Calculations on monoclinic LiB3CO3 (No. 5) with r²SCAN yield a total magnetic moment per atom of 0.0 μB per atom.
With GGA-PBE, we obtain for Ti3TaC2N2 (R-3m) a total magnetic moment per atom of 0.0 μB per atom.
Calculations on rhombohedral MnSi(BO3)2 (No. 148) with r2SCAN+U yield a total magnetic moment per atom of 0.0 μB per atom.
With HSE06, we obtain for SrCaP4O12 (C2) a total magnetic moment per atom of 0.0 μB per atom.
Calculations on Rb2BaHfO4 (P2/c) with r²SCAN yield a total magnetic moment per atom of 0.0 μB per atom.
Calculations on orthorhombic NbW3S8 (No. 25) with r2SCAN+rVV10 yield a total magnetic moment per atom of 0.0 μB per atom.
Calculations on tetragonal Ba2Zr5O9 (No. 123) with r²SCAN yield a total magnetic moment per atom of 0.0 μB per atom.
With r²SCAN, we obtain for rhombohedral Zr2Pt3Zn (No. 166) a total magnetic moment per atom of 0.2 μB per atom.
With r2SCAN+U, we obtain for RbCoO2 (P4/nmm) a total magnetic moment per atom of 0.0 μB per atom.
With r²SCAN, we obtain for tetragonal Li3AlP2 (No. 122) a total magnetic moment per atom of 0.0 μB per atom.
With r2SCAN+D3, we obtain for monoclinic CaSc2TiS6 (No. 12) a total magnetic moment per atom of 0.0 μB per atom.
Calculations on hexagonal LiNbB4 (No. 191) with r²SCAN yield a total magnetic moment per atom of 0.0 μB per atom.